Calculated properties

formula; symmetry; case; theory; remark; calculated energy gap [eV]
ScO; R-3m; -; r2SCAN meta-GGA; -; 0.00
Sn2Ta; P6222, #180; (11-20) surface, t_film = 8.9 Å; HSE06 hybrid DFT; -; 0.00
V3Mo2Rh; P4/mmm; (110) surface, 6.4 Å film; r2SCAN+SOC; -; 0.00
CsNiCl3-type CoRbCl3; -; (11-20) surface, t_film = 13.8 Å; HISS; doubtful: the cell's symmetry or starting geometry may have kept it from a lower structure; 4.94
Sc4S5Se; C2/m; -; rev-vdW-DF2; doubtful: the gap is so narrow that the bands may be crossed or inverted; 0.06
pyrite-type RhO2; -; (110) surface, t_film = 5.1 Å; HSE06 hybrid DFT; -; 0.00
Hg2U; P6/mmm, #191; -; PBEsol+SOC; -; 0.00
SnV8; -; (101)-oriented film, slab thickness ca. 12 Å, Miller indices {310} in the underlying cubic lattice, Si substitution at the outermost Sn positions; HSE06 hybrid DFT; -; 0.00